DFT results

When an O atom (bonded to 2 In and 1 Ga; 3.69 Å from the defect) at interstitial H (charge -1; as a hydroxyl; nearest metals Ga at 2.5 Å, Zn at 2.6 Å, Zn at 2.7 Å, In at 2.7 Å and Zn at 2.8 Å) in a-InGaZnO₄ obtained at a quenching rate of 270 K ps⁻¹ is calculated with r2SCAN meta-GGA (remark: such values missed their lab check; a learned potential made the glass; it may ionize in a larger cell; metals trap two of the electrons, and in HSE06 such forms are almost never as stable as charge +1; includes a lasting rearrangement of the glass), the ¹⁷O quadrupolar coupling constant C_Q is 3.91 MHz and the η (EFG) is 0.66.
We ran HSE06-D3(BJ) on r2SCAN+rVV10 geometries on one H2 molecule on free-standing pristine monolayer InSe (in its physisorption well) and found that its computed E_gap(Γ) for a sheet supercell of 64 atoms is 2.51 eV.
When [Mn(HO₂)(H₂O)₅]+ (solvent: water) (octahedral, sextet, ligand bound by 1 O, protonated at O; ligand, in any protonation state: peroxide) is calculated with ωB97M-V/SMD//B3LYP-D4 with no outer waters, the WBI(Mn–O_ligand) is 0.27, the minimum Mn–water Wiberg bond order is 0.13 and the WBI_max(Mn–OH₂) is 0.14.
We ran transition-state theory on ωB97M-V//r2SCAN+rVV10 on (1-ethyl-1,4-cyclohexadiene)(ethylbenzene)ruthenium adsorbed on amorphous HfO₂ with 6.7×10¹⁴ OH/cm² (1.19 nm² cell, gas at 10 Pa) (remark: not checked against measurements; crowded by its periodic images; one patch of a glass that a learned potential made) and found that its log10 θ_eq of the intact molecule at 250 °C, neglecting reactions is -1.0.